## HfV2TiO8 [Cmm2]
GGA-PBEsol results
magnetic moment: 0.17 μB/atom